First-principles data

With TASK, we obtain for Al3SiCP2N (space group P1) a calculated band gap of 0.64 eV.
Calculations on CoAgAl5 (space group R3m) with EAM (force field) (remark: doubtful: it relaxed to a cell whose proportions differ from the given one's by over 8%) yield a lowest optical phonon at the zone centre (negative if imaginary) of 42.25 cm⁻¹.
Calculations on HfP2O6F2 (space group P-3m1) with SevenNet-l3i5+D3(BJ) (machine-learned potential) yield a bulk modulus of 37 GPa.
With MACE-MPA-0 (machine-learned potential), we obtain for In3Te2S2 (space group C2/m) a lowest optical phonon at the zone centre (negative if imaginary) of 27.73 cm⁻¹.
With PBE0@PBE, we obtain for calcite-type ZnCO3 a calculated band gap of 6.66 eV.
With rVV10, we obtain for RhNi4 (space group I4/mmm) (-1% biaxial strain in the (001) plane) a volume of 11.8 Å³/atom.
With DFT (PBEsol), we obtain for HgCdSTe (space group R3m) a lowest optical phonon at the zone centre (negative if imaginary) of 24.74 cm⁻¹.
Calculations on Ti3Se4 (space group C2/m) (+1.5% [001] uniaxial strain) with DFT (PBEsol) yield a longest distance from Ti to its first shell of neighbours of 2.744 Å and a mean transverse strain of -0.527 %.
Calculations on Hf2ZrNiSi4 (space group Pmm2) with PBEsol+DMFT yield a largest lasting moment of a d shell in the paramagnet of 0.000 μB, a largest instantaneous moment of a d shell of 0.970 μB and a mass enhancement of the quasiparticles of 1.021.
Calculations on Cu2Ag3Sn (space group Cmmm) with PET-OMAD-S (machine-learned potential) (remark: doubtful: it relaxed to a cell whose proportions differ from the given one's by over 8%; without LO-TO splitting) yield a highest zone-center phonon of 180 cm-1.
With r2SCAN meta-GGA, we obtain for Fe4IrCoSi2 (space group P-4m2) a density of states within about 0.2 eV of the Fermi level of 0.432 states/eV per atom, a spin polarisation near the Fermi level of 0.57 %, a largest spin moment on one atom of 2.937 μB and an orbital moment of the most magnetic element of 0.039 μB.
With HSE06 hybrid DFT, we obtain for Rh6PtCu (space group C2/m) a formation energy of 0.01 eV/atom.